First-principles data

Formula & Case & Theory & Remark & ΔE$_{FS}$ of a substitutional solute, bulk CoSi$_{2}$ site to CoSi$_{2}$ fracture surface (negative if bound) [eV] \\
\hline
substitutional Ru at a Si site of the coincidence interface joining Si-terminated CoSi$_{2}$(111) to two graphene layers & one solute atom per 1.10 nm², matched at 3:7 surface cells, rotated by 10.9°, graphene strained by 0.1% and 0.1% & r²SCAN+rVV10 & not checked against measurements; an idealized interface, with no sites tried inside the graphene & -0.70 \\